Q: What does PBEsol give for a (100) film of ScFeSi (about 10 Å thick (on the ordered crystal's own axes))?
A: The work function Φ is 4.30 eV.

Task: estimate the LDA result for the (110) surface of ScNi2Ga [Fm-3m] (10.5 Å film).
Answer: work function Φ 4.09 eV

Task: estimate the r2SCAN result for the BaSiSr (110) surface [F-43m] (8.2 Å slab) (remark: doubtful).
Answer: work function Φ 2.68 eV

Task: estimate the PBEsol result for the SiW (110) surface [P4/nmm] (11.2 Å slab).
Answer: work function Φ 4.59 eV

Task: estimate the rev-vdW-DF2 result for the CuIr2Ta (100) surface [I4/mmm] (5.9 Å slab).
Answer: work function Φ 5.14 eV

Q: What does HSE06 give for the AgAlLaY (110) surface [F-43m] (5.2 Å slab)?
A: The work function Φ is 2.93 eV.

Q: What does HSE06 give for the C4Hf5N (110) surface [C2/m] (12.3 Å slab)?
A: The work function Φ is 3.53 eV.

Q: What does r2SCAN give for the Co3Pt5 (110) surface [P4/mmm] (5.7 Å slab)?
A: The work function Φ is 5.24 eV.

Task: estimate the LDA result for the Sc3Zr (110) surface [P4/mmm] (6.8 Å slab).
Answer: work function Φ 2.60 eV

Q: What does HSE06 give for the CuMg3Sr (001) surface [P21/m] (13.7 Å slab)?
A: The work function Φ is 3.63 eV.

Task: estimate the PBEsol result for the (101) surface of Ta4RhCo [P4/mcc] (3.9 Å film).
Answer: work function Φ 4.21 eV

Q: What does LDA give for the B2CoMo2 (100) surface [Immm] (11.0 Å slab)?
A: The work function Φ is 4.45 eV.

Task: estimate the HSE06 result for the AuZn5 (010) surface [P21/m] (16.0 Å slab).
Answer: work function Φ 4.05 eV

Q: What does rev-vdW-DF2 give for the N4TaZr4 (001) surface [I4/m] (9.2 Å slab)?
A: The work function Φ is 3.26 eV.

Q: What does HSE06 give for the CMoN2Nb3 (100) surface [Immm] (4.4 Å slab) (remark: doubtful)?
A: The work function Φ is 3.13 eV.

Task: estimate the LDA result for the (100) surface of GaAlBAs3 [Imm2] (5.6 Å film).
Answer: work function Φ 5.23 eV

Task: estimate the PBEsol+D3(BJ)-ATM result for the N2SbU2 (100) surface [I4/mmm] (3.8 Å slab).
Answer: work function Φ 4.15 eV

Q: What does HSE06 give for a thin (110)-oriented layer of Fe2GeMn (approximately 8 Å thick) (remark: doubtful)?
A: The work function Φ is 4.57 eV.

Q: What does r2SCAN give for the CoRuY2 (110) surface [Fm-3m] (9.4 Å slab) (remark: doubtful)?
A: The work function Φ is 3.37 eV.

Task: estimate the optB88-vdW result for the AlPt2Y (11-20) surface [R-3m] (8.7 Å slab).
Answer: work function Φ 4.15 eV

Q: What does PBEsol give for the (100) surface of V7Rh [I4/mmm] (4.2 Å film)?
A: The work function Φ is 4.66 eV.

Q: What does HSE06 give for the Al2CoNi2 (0001) surface [R-3m] (9.7 Å slab) (remark: doubtful)?
A: The work function Φ is 4.29 eV.

Task: estimate the vdW-DF result for an ultrathin sheet of Cl6IrLi2 [R-3] (2-layer-thick film) (remark: doubtful).
Answer: work function Φ 7.16 eV

Task: estimate the PBEsol result for the IrPSb (001) surface [P21/c] (5.8 Å slab) (remark: doubtful).
Answer: work function Φ 4.69 eV

Q: What does r²SCAN+D3(BJ) give for a sheet of HfTaS3Se [Pm] (1 layer) (remark: doubtful)?
A: The work function Φ is 5.19 eV.

Task: estimate the r2SCAN result for the Ga4Rh (110) surface [P-421c] (10.5 Å slab).
Answer: work function Φ 4.54 eV

Q: What does vdW-DF3-opt2 give for the Ge2PdSr2 (010) surface [C2/m] (8.8 Å slab)?
A: The work function Φ is 3.27 eV.

Task: estimate the PBEsol result for the AlNi2P (010) surface [P21/c] (8.2 Å slab).
Answer: work function Φ 4.72 eV

Task: estimate the r2SCAN result for the NiPt2Si4 (11-20) surface [R-3m] (3.8 Å slab).
Answer: work function Φ 5.00 eV

Q: What does r²SCAN+SOC give for the GeHfRh (10-10) surface [P-62m] (22.7 Å slab)?
A: The work function Φ is 3.98 eV.

Task: estimate the PBEsol result for a thin (010)-oriented layer of AgAuCuSn (~9 Å thick, indexed on the ordered crystal's axes, outermost Ag replaced by Pd).
Answer: work function Φ 4.72 eV

Q: What does LDA give for the AuPd4W (110) surface [Pmmm] (9.1 Å slab)?
A: The work function Φ is 5.46 eV.